Simulation summary

Formula	Space group	System	Method	Remark	Result
β-Si3N4(0001) surface with OH and NH densities of 6.0 and 6.0 nm⁻², respectively	-	reaction N-H* + MoOF4 → N-MoOF3* + HF, 1.50 nm² surface unit cell, gas-phase pressure of 10 Pa	transition-state theory on HSE06-D3(BJ)//r2SCAN+rVV10	r2SCAN+rVV10 missed its lab check on sticking probabilities; a lower path may exist; includes a surface proton's move; the slab has a lower form; with estimated vibrations	log10 of the rate constant of the reaction from the adsorbed state in s⁻¹ (250 °C) -10.3
reaction Al(CH3)3Cl* + Ti(CH3)Cl2* → Ti(CH3)2Cl2* + Al(CH3)2Cl* on the Al-terminated Al3Ti(110) surface	-	-	harmonic transition-state theory on optB88-vdW//rev-vdW-DF2	the same calculation in rev-vdW-DF2 missed its lab check on barriers; the saddle is only one stage's, and another may be higher; DFT didn't follow the whole path	log10 of the forward rate constant in s⁻¹ (200 °C, per site at unit coverages) 10.9; log10 of the forward rate constant in s⁻¹ (300 °C, per site at unit coverages) 11.1; log10 of the forward rate constant in s⁻¹ (400 °C, per site at unit coverages) 11.2
Y3Al5O12 garnet	-	B_Y defect	HSE06 hybrid DFT	the carriers may be the host's own; a charge may not be stable; the host's gap may be too narrow	transition level above valence band (0/-2) 5.97 eV; transition level below conduction band (0/-2) 0.32 eV
InGaZnO4 in the amorphous phase	-	O atom (neighbours Ga at 1.97 Å (which has 5 O), In at 2.07 Å (5 O), In at 2.08 Å (5 O)), quenched, defect-free, sample ID 2, 1 eV broadening applied, energy calibrant: measured ZnO peak	LAK with a full core hole on r2SCAN geometries	such values missed their lab check; a learned potential made the glass	onset of the O K-edge absorption (where the cross-section reaches 0.25 Mb) 531.30 eV; centroid of the O K-edge absorption (over 528 to 548 eV) 538.59 eV; peak energy of the O K-edge absorption (1st of 4 peaks) 532.6 eV; peak energy of the O K-edge absorption (2nd of 4 peaks) 534.7 eV; peak energy of the O K-edge absorption (3rd of 4 peaks) 540.5 eV; peak energy of the O K-edge absorption (4th of 4 peaks) 546.4 eV
CH3CCH(ads) → CH2CCH(ads) + H(ads) on Al3Sc(111) with mixed Al/Sc termination	-	-	r2SCAN+rVV10//rev-vdW-DF2	the same calculation in rev-vdW-DF2 missed its lab check	activation barrier from the adsorbed reactant 1.07 eV; energy of the transition state relative to the gas-phase reactant -1.30 eV
NiAl	Pm-3m, #221	Sb_Al defect	r2SCAN meta-GGA	-	relaxation volume (216-site supercell) 8.0 Å³; distance from the defect atom to the nearest Ni atom 2.54 Å; Bader charge of the Sb defect atom -0.20 e
aqueous reaction with reactants CH3C(O)OOH and GeH(OH)3 and products CH3COOH and Ge(OH)4	-	1 M undissociated species in pure water, implicit solvent only	PBE0-D3(BJ)/SMD//B3LYP-D4	checked against only a few measurements	Gibbs energy of reaction at 25 °C -369.6 kJ/mol
gas-phase reaction [Nb(NMe2)5]2 → 2 Nb(NMe2)5	-	-	ωB97M-V//PBE0-D3(BJ)	not checked against measurements; the dimer is a loose pair	dissociation enthalpy at 298 K 34.1 kJ/mol; Gibbs energy of reaction at 298 K and 1 bar -27 kJ/mol; Gibbs energy of reaction at 500 K and 1 bar -73 kJ/mol; Gibbs energy of reaction at 700 K and 1 bar -117 kJ/mol
reaction RhCl(PF3)2(g) + 1/6 Al(CH3)3(g) → Rh(s) + 1/6 AlCl3(g) + 2 PF3(g) + 1/2 CH3Cl(g)	-	-	r2SCAN+rVV10//rev-vdW-DF2	this method missed its lab check, putting depositions too far uphill	electronic reaction energy -0.05 eV; reaction free energy with each gas at 1 bar (200 °C) -1.13 eV; reaction free energy with each gas at 1 bar (300 °C) -1.33 eV; reaction free energy with each gas at 1 bar (400 °C) -1.53 eV
AlB2-type BaGa2	-	structure optimized with r2SCAN	r2SCAN + Boltzmann transport with a constant mean free path	not checked against measurements	transverse orbital magnetoresistance Δρ/ρ (averaged over three axes, with field times mean free path at 100 T nm) 1.0 %; transverse orbital magnetoresistance Δρ/ρ (averaged over three axes, with field times mean free path at 1000 T nm) 25 %; longitudinal orbital magnetoresistance Δρ/ρ (averaged over three axes, with field times mean free path at 100 T nm) 0.24 %; longitudinal orbital magnetoresistance Δρ/ρ (averaged over three axes, with field times mean free path at 1000 T nm) 8.7 %
TaFeP	Pnma, #62	r²SCAN geometry, b < a < c setting	HSE06 + Boltzmann transport with a constant mean free path	not checked against measurements	transverse orbital magnetoresistance Δρ/ρ (averaged over three axes, with field times mean free path at 100 T nm) 1.1 %; transverse orbital magnetoresistance Δρ/ρ (averaged over three axes, with field times mean free path at 1000 T nm) 46 %; longitudinal orbital magnetoresistance Δρ/ρ (averaged over three axes, with field times mean free path at 100 T nm) 0.40 %; longitudinal orbital magnetoresistance Δρ/ρ (averaged over three axes, with field times mean free path at 1000 T nm) 9.9 %
single Al adatom on bare Ti-terminated TiN(111)	-	-	RPBE	the same calculation in r2SCAN+rVV10 missed its lab check on barriers; the program warned about an electronic state; the slab's magnetism may be an artefact	hopping diffusion barrier in the easiest direction 0.166 eV
reaction WCl5(g) + 9/2 SiH4(g) → WSi2(s) + 5/2 SiCl2(g) + 9 H2(g)	-	-	optB88-vdW//rev-vdW-DF2	this method missed its lab check, putting depositions too far uphill	electronic reaction energy -0.49 eV; reaction free energy with each gas at 1 bar (200 °C) -4.18 eV; reaction free energy with each gas at 1 bar (300 °C) -4.87 eV; reaction free energy with each gas at 1 bar (400 °C) -5.57 eV
Mg at the Σ11 (113)[1-10] symmetric tilt grain boundary of fcc Al	-	Al-site substitution at the loosest site, GB area per solute 0.93 nm²	r2SCAN meta-GGA	this method missed its lab check	segregation energy from a substitutional site in bulk Al (negative if bound) -0.13 eV
iridium vacancy on the Ir/Si-terminated (010) face of IrSi in the MnP structure	-	unreconstructed surface	RPBE + transition-state theory with r2SCAN vibrations	the same calculation in r2SCAN missed its lab check on pure metals' adatoms; the perfect crystal would probably distort at 0 K; a lower path may exist; this ideal face wouldn't be stable in equilibrium; the crystal distorts easily, so it may depend on the cell; may not be converged with the cell's size	log10 of the surface mass-transport diffusivity δD in cm³/s at 100 °C (across [100], stoichiometric crystal) -50.7; log10 of the surface mass-transport diffusivity δD in cm³/s at 300 °C (across [100], stoichiometric crystal) -36.5; log10 of the surface mass-transport diffusivity δD in cm³/s at 400 °C (across [100], stoichiometric crystal) -32.6
Σ3 (55-1)/(117)[1-10] asymmetric tilt grain boundary in fluorite CoSi2	-	-	r2SCAN meta-GGA	not checked against measurements; may depend on the cell's size	grain boundary energy 1.213 J/m²; excess volume per area 0.23 Å